Calculated properties

## otherwise H-passivated Si(001)-2×1 surface, reaction SiH2CH3* + H* → SiH2* + CH4(g) (elimination from an adsorbed fragment; the group's CH3 leaves with the other site's H) at the two atoms of one dimer (Si-SiH2CH3 and Si-H), surface cell area 2.36 nm²
transition-state theory on RPBE//r2SCAN+rVV10 results
remark: not checked against measurements; may be too high, as the path was followed without spin
base-10 logarithm of the barrier-crossing rate constant in s⁻¹ at 400 °C: -7.8
base-10 logarithm of the barrier-crossing rate constant in s⁻¹ at 600 °C: -3.0
base-10 logarithm of the barrier-crossing rate constant in s⁻¹ at 800 °C: -0.1
base-10 logarithm of the barrier-crossing rate constant in s⁻¹ at 1000 °C: 2.0